Task: estimate the rev-vdW-DF2 result for the band of the symmetric Si-C stretch of CH3 bonded to Si (one mode per cell) at the reacting site after the step O-H* + SiMe3(NMe2) → O-SiMe3* + HNMe2 on SiO2(101) (α-cristobalite) terminated by 2.4 OH and 2.4 trimethylsilyloxy groups per nm² (1.6 nm² cell) (remark: one of several forms of this termination; the product may have lower forms).
Answer: average length of the bonds undergoing the stretching vibration 1.875 Å

Q: What does rev-vdW-DF2 give for the band of the Si-Cl stretch of Cl bonded to Si (one mode per cell) at the reacting site before the step Cl* + H* → HCl(g) (at neighbouring atoms of two dimers in one row (Si-Cl and Ge-H)) on otherwise adsorbate-free Si(001)(2×1) (2.4 nm² cell)?
A: The average length of the bonds undergoing the stretching vibration is 2.099 Å.

Task: estimate the GGA-PBEsol result for the band of the antisymmetric Hf-O stretch of O bonded to three Hf and Si (mixed with the skeletal bend at Si bonded to three Cl and two O; one mode per cell) at the reacting site after the step O-H* + SiCl4 → O-SiCl3* + HCl on hydroxylated monoclinic HfO2(-111) with terminal and bridging OH densities of 2.3 and 2.3 nm⁻² respectively (1.3 nm² cell) (remark: the product may have lower forms).
Answer: average length of the bonds undergoing the stretching vibration 2.301 Å

Q: What does rev-vdW-DF2 give for the band of the Hf-N stretch of N bonded to two C and Hf (mixed with the torsion of CH3 bonded to N; one mode per cell) at the reacting site after the step N-H* + Hf(NMe2)4 → N-Hf(NMe2)3* + HNMe2 on amorphous Si3N4 with 4.3 NH2/nm² and 4.3 NH/nm² (1.2 nm² cell) (remark: one small patch, and a learned potential made the glass; the product may have lower forms)?
A: The average length of the bonds undergoing the stretching vibration is 2.081 Å.